| Compound | Case | Functional | Remark | Distance of the departing nitrogen atom from the attacked hafnium atom [Å] | Distance between the attacked Hf and the N of the molecule [Å] | N–H distance (N from the molecule, H the transferred atom) [Å] | Distance of the transferred hydrogen atom from the leaving nitrogen atom [Å] |
|---|---|---|---|---|---|---|---|
| amorphous Hf2Si2O5N2 | reaction Hf-N + NH3 → Hf-NH2 + H-N of one molecule with one Hf-N bond, at one 2.38 Å bond picked as typical, with the attacked Hf bonded to 4 O and 2 N, and the leaving N to 2 Si and 2 Hf at angles of 94°, 96° and 141° to the bond, in the product | r2SCAN+rVV10 | a learned potential made the glass; other bonds change too | 3.46 | 2.25 | 3.42 | 1.10 |